First-principles data

low-density amorphous InGaZnO₄ (mass density 4.75 g/cm³) containing an F_i defect, E_F − E_CBM = 0, Δμ = 0 with respect to ½F₂ by HSE06 (remark: a learned potential made the glass; not checked against measurements) -> σ(E_f) over sites, q = -1 0.22 eV